Computed values

r²SCAN gives a neutral W-on-Ta antisite (site 1 of 2) in a sheet of Ta2WMo2S10 (30-atom cell) a work function of 6.0 eV. r²SCAN predicts that the (001) surface of TiPSe in Immm (12.0 Å film) has a work function of 5.3 eV. HSE06 predicts that the (110) surface of ScTiIrNi in F-43m (6.6 Å film) has a calculated band gap of 0.0 eV. r2SCAN+rVV10 predicts that the neutral C vacancy (V_C) in RbLaSiC4N8 in I-4 (30-atom cell, chemical potentials of the pure elements) has a formation energy of 2.9 eV.